First-principles data

LaCu3 [Pnma] / r²SCAN, with independent particles / film's extinction coefficient k at 365 nm 2.61 / film's refractive index n at 365 nm 2.10
AgBS2 [I-42d] / r2SCAN / density 4.70 g/cm³ / energy above competing phases 44 meV/atom / cohesive energy 4.07 eV/atom
SrAg4Cd [P-6m2] / PBEsol / volume 21.5 Å³ per atom
Gd2SnI2 [P-3m1] / r²SCAN+rVV10 / largest atomic moment 7.10 μB / magnetisation 0.00 T / lead of parallel spins over the best other order -16 meV per magnetic atom